## HfO2/SiO2 on Si0.75Ge0.25(001) pseudomorphically strained to Si, Si atom (bonded to 1 H at 1.49 Å, 1 O at 1.63 Å and 2 Ge at 2.36 Å; 0.4 Å into the Si0.75Ge0.25 from the Si0.75Ge0.25/SiO2 interface at the channel's lower face) in a stack
HSE06 results
remark: one small model of the interface; the alloy is an ordered stand-in
net charge on Si from ground-state IAO population analysis: 0.73 e

## SiO2 on the polar faces of 4H-SiC (model 3), Si atom (bonded to 1 F at 1.60 Å and 3 C at 1.87 to 1.89 Å; bonded to the added F; 0.7 Å into the 4H-SiC from the interface at the Si face (0001) of 4H-SiC) at a Si dangling bond (backed by three C) with added F (charge 0; 0.1 Å into the amorphous SiO2 from the interface at the Si face (0001) of 4H-SiC) in a stack
HSE06 results
remark: one small model of the interface
net charge on Si from ground-state IAO population analysis: 1.34 e